Computed values

orthorhombic tungsten iron boride (WFeB) (Pnma, orthorhombic) by r²SCAN → plasma energy 3.42 eV, v_F,rms 2.83 ×10⁵ m/s, resistivity–mean free path product (ρλ) 12.9 ×10⁻¹⁶ Ω m², smallest principal plasma frequency 3.23 eV, max. plasma freq. 3.71 eV, product of resistivity and electron mean free path along the most favourable axis 11.0 ×10⁻¹⁶ Ω m²